Computed values

Compound & Symmetry & System & Method & Remark & Result \\
\hline
GeO$_{2}$ (amorphous) & - & one H2 molecule, at one cell's bottleneck, in a ring of 8 Ge and 8 O atoms, centred 2.21 Å from the nearest atom of the undisturbed glass, closest contact H to O 2.07 Å & r²SCAN on r²SCAN+rVV10 geometries & not checked against measurements; a learned potential made the glass & barrier to permeation (highest point of the easiest path through the glass, relative to the free gas) 0.31 eV; barrier to diffusion (highest point of the easiest path through the glass, relative to the lowest site) 0.36 eV \\
adsorbed tungsten cluster of 3 atoms on clean GaN(10-10) & - & lowest-energy structure found, unreacted with the surface & r²SCAN+rVV10 & this method missed its lab check; the intact adatom is only metastable & binding energy per atom against isolated adatoms (positive if bound) 1.01 eV \\
(101)-oriented alpha-cristobalite SiO$_{2}$ with a silanol number of 4.9 OH/nm2 (all single silanols) & - & reaction O-SiH2Me* + H2O → O-SiHMe(OH)* + H2 (co-reactant's ligand exchange; following O-H* + SiH3Me → O-SiH2Me* + H2; the grafted Si is bonded to one O of the surface), 1.63 nm² supercell & r²SCAN+rVV10 & - & Si-O distance at the transition state (a bond that the reaction forms) 1.78 Å; H-O distance at the transition state (a bond that the reaction forms) 1.43 Å; H-H distance at the transition state (a bond that the reaction forms) 1.04 Å; O-H distance at the transition state (a bond that the reaction breaks, shorter of two) 1.06 Å; O-H distance at the transition state (a bond that the reaction breaks, longer of two) 1.18 Å; Si-H distance at the transition state (a bond that the reaction breaks) 1.84 Å \\
baddeleyite-type hafnium oxide & - & F–In defect pair (F$_{\mathrm{O}}$–In$_{\mathrm{Hf}}$), charge -1, spin 1/2, on the O site with 3 Hf at a mean 2.08 Å, about C1 symmetry, nucleus: F with 2 Hf at 2.09 to 2.18 Å, 1 In at 2.28 Å and 1 O at 2.37 Å, part of the defect, 2.28 Å from the atom with the most spin & PBEsol on HSE06 geometries & this charge is never the stable one; in a test radical the isotropic part was over 25% off the all-electron value & isotropic ¹⁹F hyperfine coupling a 602 MHz; axial ¹⁹F hyperfine coupling b (A∥ = a + 2b) 37.2 MHz \\
AlSb(110) surface without adsorbates & - & reaction CCl4(g) → CCl3* + Cl* (dissociative adsorption; CCl3 goes to the Sb atom and Cl to the Al atom) at two bonded surface atoms (bare Al and bare Sb), 1.61 nm² surface cell & HSE06-D3(BJ)//r²SCAN+rVV10 & not checked against measurements & adsorption energy before reaction (negative if bound) -0.59 eV; reaction energy (from the separated reactants to the product) -2.76 eV \\
4H-silicon carbide & - & Ta interstitial (Ta$_{\mathrm{i}}$), 4H polytype, charge +2, spin 1/2, about Cs symmetry, nucleus: C with 4 Si at 1.84 to 1.89 Å, 3.96 Å from the atom with the most spin, mean of 2 alike & HSE06 hybrid DFT & - & principal ¹³C hyperfine value (smallest in size) 16.1 MHz; principal ¹³C hyperfine value (middle in size) 16.2 MHz; principal ¹³C hyperfine value (largest in size) 20.3 MHz; core-polarization part of the isotropic ¹³C hyperfine coupling -0.97 MHz \\
an extra S atom in amorphous WSi2 & - & mean over cells & r2SCAN meta-GGA & not checked against measurements; a learned potential made the glass & zero-point correction to the activation energy of permeation (from triplet S2 gas) 0.02 eV \\
RuCp2 adsorbed on a free monolayer of MoSe2 & - & adsorbed as the whole molecule, 0.66 per square nanometre & ωB97M-V//r²SCAN+rVV10 & not checked against measurements & adsorption energy (negative if bound) -0.58 eV \\
Pca2₁ ZrO$_{2}$ with 6.25% Ho on cation sites, compensated by vacancies on 1.56% of O sites & - & no applied stress, one quasirandom Zr$_{30}$Ho$_{2}$O$_{63}$ supercell, single-domain homogeneous reversal, Pbcm-mediated, O crossing from one side of the cation planes to the other & HSE06 on r²SCAN+rVV10 geometries & not checked against measurements & switching barrier 164.0 meV per formula unit \\
CaMgSi$_{2}$O$_{6}$ (amorphous) & - & reaction Mg-O + NH3 → Mg-NH2 + H-O of one molecule with one Mg-O bond, at one 2.1 Å bond picked for a low transition state, with the attacked Mg bonded to 5 O, and the leaving O to 1 Si, 2 Mg and 1 Ca at angles of 94°, 96° and 163° to the bond & r²SCAN+rVV10 & this method missed its lab check on reaction energies; a learned potential made the glass; other bonds change too; the search is unsure in glasses with a metal & reaction energy (from the free gas and the empty glass, negative if favourable) 0.40 eV \\
InGaZnO$_{4}$ (IGZO) & P2/m & Mg–W defect pair (Mg$_{\mathrm{Zn}}$–W$_{\mathrm{In}}$), Ga and Zn ordered in rows, charge +1, spin 1, on the In site with 6 O at a mean 2.19 Å, about C1 symmetry, nucleus: Zn with 4 O at 1.96 to 2.04 Å, 3.55 Å from the atom with the most spin & HSE06 hybrid DFT & sensitive to the k-mesh & quadrupole coupling eQVzz/h of ⁶⁷Zn 7.94 MHz; field-gradient asymmetry η 0.35; net spin on the atom (in its Voronoi cell) 0.002 electrons; net s spin on the atom (in its PAW sphere) 0.001 electrons; net p spin on the atom (in its PAW sphere) 0.001 electrons \\
CO-precovered Ir(111) (7.8 CO per nm²) with adsorbed IrCl3 & - & surface cell area 1.03 nm² & rev-vdW-DF2 & this method missed its lab check on clean surfaces; the layer rearranges into a higher form than its reference, and a lower one may exist & adsorption energy (negative if bound) -3.39 eV \\
SiH$_{3}$SiH$_{2}$–H bond-breaking step Si$_{2}$H$_{6}$* → SiH$_{3}$SiH$_{2}$* + H* on Si-terminated CoSi$_{2}$(111) with 5.4 SiCl nm⁻² preadsorbed & - & surface cell area 1.12 nm² & harmonic transition-state theory on optB88-vdW//rev-vdW-DF2 & the same calculation in rev-vdW-DF2 missed its lab check on clean surfaces' barriers; an adsorbed state may be short-lived & log10 of the backward rate constant in s⁻¹ (300 °C, per site at unit coverages) 2.8 \\
reaction Cu(hfac)(cod)* → Cu(cyclo[CH2CH2CHCHCH2CHCHCH])(hfac)* + H* on Al/Cu-terminated θ-CuAl2(101) & - & cod: 1,5-cyclooctadiene, hfac: hexafluoroacetylacetonate & harmonic transition-state theory on rev-vdW-DF2 & this method missed its lab check on barriers; it probably has a faster way to split; further bonds break past the saddle & log10 of the forward rate constant in s⁻¹ (200 °C) 1.7; log10 of the forward rate constant in s⁻¹ (300 °C) 3.7; log10 of the forward rate constant in s⁻¹ (400 °C) 5.1; log10 of the reaction probability per collision from the gas (300 °C) 0.0 \\
ZrC (zirconium carbide) & Fm-3m & Cr dissolved, chemical-potential range limited by precipitation of the pure elements or by vacancies forming spontaneously, without other compounds as competing phases & RPBE on r²SCAN geometries & the same calculation in r2SCAN missed its lab check; this route is in doubt & equilibrium activation energy of diffusion by Zr vacancies, from its most stable site (Zr-rich) 9.91 eV; equilibrium activation energy of diffusion by Zr vacancies, from its most stable site (C-rich) 9.03 eV \\
Si (silicon) & Fd-3m & interstitial As at the perfect screw dislocation, Burgers vector 1/2⟨110⟩, line along ⟨110⟩, core structure: glide set, reconstructed with a double period, one defect per 15.4 Å of line & HSE06 on r²SCAN geometries & the same calculation in r2SCAN missed its lab check & binding energy to the dislocation (positive if they attract, Fermi level 0.22 eV above the valence band) 2.62 eV; binding energy to the dislocation (positive if they attract, Fermi level 0.95 eV above the valence band) 3.60 eV \\